compound, space group, case, method, result, experimental value
LaNiSi, P6̄m2, -, the RPA on formation and cohesion (on r²SCAN's orbitals), formation energy in the random phase approximation -0.65 eV atom⁻¹, -
Y₇Mg₂H₁₀, I4/mmm, (105) facet, DFT-r2SCAN, specific surface energy 1.0 J/m², -
Zr₃Ta₃Si₂B, P6̄2m, (101̄0) facet, DFT-r2SCAN, electron work function 3.9 eV, -
Na₂YBe₂Ni₇Al₁₂O₃₆, Pm, -, DFT-r2SCAN, mass density 4.39 g/cm³; energy above the lowest-energy combination of other phases 52 meV per atom; energy of cohesion 5.61 eV atom⁻¹, -
PdTiF6, Fm-3m, -, DFT-r2SCAN, net spin moment 0.0 μB/atom, -
Cu2SiO4, I41/amd, "double counting: following, bands: pbesol, kelvin: 600", PBEsol+DMFT at 600 K, relative DMFT spectral weight of the magnetic ions at the poorer gap edge (taken as 0 for no gap or a gap set by a wide band) 39 %, -
VRh, Pm-3m, (110) surface, DFT-r2SCAN, specific surface energy 2.1 J/m², -
B20 MnSi, P2₁3, "double counting: fixed, bands: r2scan, kelvin: 600", "r²SCAN+DMFT at 600 K with a fixed double counting, paramagnetic", gap in the paramagnetic DMFT spectral function 0.0 eV; DMFT persistent local moment 0.64 Bohr magnetons; DMFT local moment μ_loc (instantaneous) 1.94 Bohr magnetons, "MnSi (P213): band gap 0 eV (a metal, no gap)"
Cu₇Ge₈Sb₅S₂₄, P1, -, optB86b-vdW, mass density 3.94 g/cm³; energy above the lowest-energy combination of other phases 51 meV per atom, -
Cs₂NiFeO₄, P1̄, -, r²SCAN+U, shear modulus of elasticity 25 GPa; elastic modulus 65 GPa, -
Ga7Al4As11, R3m, -, DFT-r2SCAN, mass density 4.70 g/cm³; energy above the lowest-energy combination of other phases 0 meV per atom; energy of cohesion 3.51 eV atom⁻¹, -
Be₄SiC₃, I4̄m2, -, AFQMC on cohesion (against r²SCAN), AFQMC correction to E_coh -0.13 eV atom⁻¹, -